We ran r2SCAN+U on CrAg2O2 (#164) and found that its net spin moment is 0.57 Bohr magnetons per atom.
We ran r2SCAN+U on PbFeO4B (#62) and found that its net spin moment is 0.00 Bohr magnetons per atom.
When AlFeF6 (#148) is calculated with r2SCAN+U, the net spin moment is 0.00 Bohr magnetons per atom.
We ran r2SCAN+U on NiBa2Te3O12 (#166) and found that its net spin moment is 0.00 Bohr magnetons per atom.
When 3C-OsBaO3 is calculated with r2SCAN, the net spin moment is 0.00 Bohr magnetons per atom.
When AlB2-type chromium diboride (#191) is calculated with r2SCAN, the net spin moment is 0.00 Bohr magnetons per atom.
When WAlSr2O6 (#139) is calculated with r2SCAN+U, the net spin moment is 0.00 Bohr magnetons per atom.
We ran r2SCAN+U on BiCoO(PO4) (P21/c) and found that its net spin moment is 0.00 Bohr magnetons per atom.
We ran r2SCAN+U on Ag2NiO2 (R-3m) and found that its net spin moment is 0.00 Bohr magnetons per atom.
We ran r2SCAN on Pd2MnZn2O8 (#12) and found that its net spin moment is 0.00 Bohr magnetons per atom.
We ran r2SCAN on PdSb2O6 (#136) and found that its net spin moment is 0.00 Bohr magnetons per atom.
When FeLuBa2O6 (#225) is calculated with r2SCAN+U, the net spin moment is 0.00 Bohr magnetons per atom.
When TiO (titanium(II) oxide) (#189) is calculated with r2SCAN+U, the net spin moment is 0.00 Bohr magnetons per atom.
When SrCuSi4O10 (P4/ncc) is calculated with r2SCAN, the net spin moment is 0.06 Bohr magnetons per atom.
When CrAlZnS4 (#74) is calculated with r2SCAN, the net spin moment is 0.00 Bohr magnetons per atom.
We ran r2SCAN+U+rVV10 on V2Cs3Br9 (#194) and found that its net spin moment is 0.29 Bohr magnetons per atom.